LC-ωPBE-D3(BJ)/SMD//B3LYP-D4 run on aqueous H2O2 with HF oxidizing the Si-Si bond of the Si native-oxide model cluster SiH(OSiH3)(SiH3)-SiH3, 3 extra explicit H2O, preassociated etchant at 1 mol/L, multistep oxidation (remark: this method missed its lab check; in ωB97M-V/SMD it lies below a neighboring minimum, so is no barrier from that side) finished: free energy of activation from the separated reactants to the first transition state at 25 °C (Si–O bond formation with 2 hydrogen transfers) = 68.2 kJ/mol
PBE0-D3(BJ)/SMD//B3LYP-D4 run on the aqueous cleavage of the Al-Sb bond of Al(OH)2(H2O)-SbH2 (a cluster model of AlSb) by acid hydrolysis with H3O⁺, 3 further explicit waters, etchant at 1 mol/L, hydrolysis (remark: this method missed its lab check; includes the metal's uptake of water; the metal may hold too few waters) finished: Gibbs free energy of the 1st TS referenced to reactants at infinite separation, Al–Sb bond cleavage, T = 25 °C = 22.3 kJ/mol, free energy of the intermediate referenced to the isolated reactants, bond broken with no new group other than water on the metal, T = 25 °C = -9.5 kJ/mol, G(TS2) − G(separated reactants) for H transfer at 25 °C = -4.5 kJ/mol, ΔG of the product complex vs. separated reactants (25 °C) = -66.9 kJ/mol
ωB97M-V/C-PCM//B3LYP-D4 run on aqueous SiF3-H + H2O reaction (Si–H cleavage assisted by NH3), 3 additional explicit water molecules, 1 M etchant, associative mechanism (remark: this method missed its lab check; no saddle was found, so a constrained structure stands in for it; in ωB97M-V/SMD it lies below a neighboring minimum, so is no barrier from that side) finished: free energy of activation from the separated reactants to the first transition state at 25 °C (Si–O bond formation with 2 hydrogen transfers) = 35.5 kJ/mol
ωB97M-V/C-PCM//B3LYP-D4 run on oxidation of the Si-H bond of Si(SiH3)2F-H by H2O2 in HCl-containing aqueous solution, Si(SiH3)2F-H modelling Si, 3 extra explicit H2O, preassociated etchant at 1 mol/L, multistep oxidation (remark: this method missed its lab check; in ωB97M-V/SMD it lies below a neighboring minimum, so is no barrier from that side) finished: relative Gibbs energy of TS1 (Si-O bond forming and H transfer, 25 °C, separated reactants taken as zero) = 68.8 kJ/mol
DLPNO-CCSD(T)/CBS//B3LYP-D4 plus ωB97M-V/SMD solvation run on cleavage of the Si–N bond by aqueous HF2⁻ in the SiF3-NHBH2 cluster model of SiBN, 3 additional explicit water molecules, 1 M etchant, associative mechanism (remark: this method missed its lab check; no saddle was found, so a constrained structure stands in for it) finished: relative Gibbs energy of TS1 (Si-F formation, 25 °C, separated reactants taken as zero) = 31.8 kJ/mol
ωB97M-V/SMD//B3LYP-D4 run on Si–N bond cleavage in Si(NH2)F2-N(SiH3)2 (a silicon nitride cluster model) by HF2⁻ with NH4⁺ in aqueous solution, 3 additional explicit water molecules, 1 M preassociated etchant, associative pathway (remark: this method missed its lab check; in ωB97M-V/SMD it lies below a neighboring minimum, so is no barrier from that side) finished: relative Gibbs energy of TS1 (Si-F bond forming and H transfer, 25 °C, separated reactants taken as zero) = 32.1 kJ/mol, ΔG(TS4) vs. separated reactants (H transfer, 25 °C) = -52.3 kJ/mol
ωB97M-V/SMD//B3LYP-D4 run on aqueous cleavage of the Zn-O bond of Zn(OH)(H2O)2-OZn(OH)(H2O)2 (a cluster model of an oxide of In, Ga, Zn or Sn, such as IGZO or ITO) by HO2⁻ (keeping its O-O bond), 1 M etchant, 3 more waters treated explicitly, bond from the metal to the incoming group forms first (remark: this method missed its lab check; in ωB97M-V/SMD it lies below a neighboring minimum, so is no barrier from that side; includes the metal's uptake of water; the metal may hold too few waters; forms with a further bridge, which can be much lower, were left out) finished: relative Gibbs energy of TS1 (Zn-O bond forming and H transfer, 25 °C, separated reactants taken as zero) = -29.3 kJ/mol
ωB97M-V/SMD//B3LYP-D4 run on Si-Br bond cleavage in Si(SiH3)3-Br (cluster model of halogen-etched Si) by aqueous HF2⁻, 2 additional explicit water molecules, 1 M etchant, associative mechanism (remark: this method missed its lab check; no saddle was found, so a constrained structure stands in for it) finished: relative Gibbs energy of TS1 (Si-F formation, 25 °C, separated reactants taken as zero) = 28.9 kJ/mol, free energy of the second transition state (Si–Br bond breaking) relative to the isolated reactants at 25 °C = -22.0 kJ/mol